Calculated properties

| Compound | Symmetry | Case | Theory | Remark | Result |
|---|---|---|---|---|---|
| Sn2Pb4S3Te3 | P3m1, no. 156 | neutral interstitial Sn, 48-atom simulation cell, with respect to the elemental phases | DFT (r2SCAN) | doubtful | formation enthalpy 2.2 eV |
| Ni2PdCoTe6 | R3, no. 146 | Cu incorporated on the Ni sublattice (next to 1 Pd and 6 Te), 1 of 6 replaced | DFT-PBEsol | - | mean density of states in a window of roughly ±0.4 eV centred on EF 0.605 states/eV per atom |
| InNi5(100) surface | Cmmm, no. 65 | slab thickness = 7.3 Å | DFT-PBEsol | - | ⟨dNN⟩ 2.423 Å; slab thickness between the outermost nuclei 6.039 Å; min. internuclear distance 2.349 Å |
| AlInAsSb | R3m, no. 160 | Sn incorporated on the Sb sublattice (next to 1 Al and 3 In), 1 of 8 replaced | DFT (r2SCAN) | doubtful: the moment doesn't fit the electron count, so bands are partly filled on this k-mesh | total spin magnetic moment of the cell 0.556 μB; maximum local spin moment 0.089 μB |
| Ni2Nb(001) surface | I4/mmm, no. 139 | slab thickness = 11.7 Å | HSEsol | - | E_vac − EF 5.4 eV |
| Li6AsSb(11-20) surface | P-6m2, no. 187 | slab thickness = 4.5 Å | SevenNet-0 (machine-learned potential) | - | surface energy 0.4 J m⁻² |
| Ga2In5ZnPt8 | Amm2, no. 38 | - | PET-OMAD-S (machine-learned potential) | - | highest Gamma-point phonon wavenumber of the calculated cell 206.8 cm⁻¹ |
| AlNi4Sr2Ge3 | P-4m2, no. 115 | neutral Al antisite on the Ni site (site 2 of 3), 30-atom supercell | DFT-PBEsol | - | mean density of states in a window of roughly ±0.4 eV centred on EF 0.624 states/eV per atom |
| Ag2Mo5 | I4/mmm, no. 139 | - | rVV10 | - | mean density of states in a window of roughly ±0.4 eV centred on EF 0.832 states/eV per atom |
| Y5S6 | C2/m, no. 12 | - | r2SCAN-L | doubtful: it includes the strain energy of another functional's geometry | formation energy from the elements -2.3 eV atom⁻¹ |
| PtNi3V2Si6 | Fmm2, no. 42 | - | DFT (r2SCAN) | - | mean atomic volume 14 A^3/atom |
| Pb2CaSrTe4 | P2/m, no. 10 | Al incorporated on the Pb sublattice (site 1 of 2), 1 of 8 replaced | hybrid DFT (HSE06) | - | lattice parameter along the a axis 7.960 Å; lattice constant b 4.596 Å; c lattice constant 8.009 Å; average bond length at the dopant site (6 nearest neighbors) 3.101 Å; relative change in volume per atom -1.498 % |
| Bi4SnLa8Te3 | R-3m, no. 166 | Sb incorporated on the Bi sublattice (site 1 of 2), 1 of 8 replaced | vdW-DF3-opt1 | doubtful: it includes the strain energy of another functional's geometry | substitution energy E_sub -0.4 eV |
| Ni2YMgSi2 | P-3m1, no. 164 | - | PBEsol+DMFT | - | maximum dynamically screened moment of a d shell in the paramagnetic state 0.038 μB; maximum short-time (τ = 0) d-shell moment 0.956 μB; m*/m_band 1.113 |
| CdMgSSe | Pmn21, no. 31 | - | hybrid DFT (HSE06) | - | calculated direct band gap 2.405 eV |
| Rh5PdSe8 | I-4m2 | neutral Rh vacancy (4-fold site), 28-atom cell | DFT (r2SCAN) | - | average outward displacement of the defect's nearest neighbors 0.022 Å; greatest distance moved by any host atom 0.058 Å |
| GaMgSrGe2 | I-4m2, no. 119 | - | PET-MAD-S 1.6 (machine-learned potential) | - | frequency of the lowest Γ-point optical mode (negative values denote imaginary frequencies) 89.37 cm⁻¹ |
| hexagonal MoP | - | Ru incorporated on the Mo sublattice, 1 of 27 replaced | BLYP | doubtful: it includes the strain energy of another functional's geometry | substitution energy E_sub 0.8 eV |
| InSbO3 | R-3, no. 148 | - | HSE06+D3(BJ) | doubtful: it includes the strain energy of another functional's geometry | formation energy from the elements -1.5 eV atom⁻¹ |
| Sr2SbSnP | P21/m, no. 11 | - | hybrid DFT (HSE06) | - | min. internuclear distance 2.600 Å |
| CoV3 | Pm-3n, no. 223 | Fe incorporated on the vanadium sublattice, 1 of 24 replaced | DFT-PBEsol | - | substitution energy E_sub 0.3 eV |
| InGa2AlP4 | Pm | Zn substituting for In, 1 in 4 | DFT (r2SCAN) | - | lattice parameter along the a axis 6.799 Å; lattice constant b 3.898 Å; c lattice constant 6.815 Å; average bond length at the dopant site (4 nearest neighbors) 2.347 Å; relative change in volume per atom -1.782 % |
| Zn3Cd2SSe4(100) surface | C2, no. 5 | slab thickness = 9.1 Å | DFT-PBEsol | - | calculated direct band gap 1.150 eV |
| ZrTa2MoS8 | Pmm2 | - | r2SCAN+rVV10 | - | mean density of states in a window of roughly ±0.4 eV centred on EF 0.355 states/eV per atom; spin polarization around the Fermi energy 17.36 %; maximum local spin moment 0.336 μB |